Computed values

monoclinic BiBaSbO4 (C2/m) by MS0 (remark: doubtful: it includes the strain energy of another functional's geometry) → enthalpy of mixing ΔH_mix from the C2/m end members BaBi2O4 and BaSb2O4 -8.039 meV per atom
monoclinic BiBa2Sb3O8 (Cm) by PBEsol+D3 (remark: doubtful: it includes the strain energy of another functional's geometry) → enthalpy of mixing ΔH_mix from the C2/m end members BaBi2O4 and BaSb2O4 0.889 meV per atom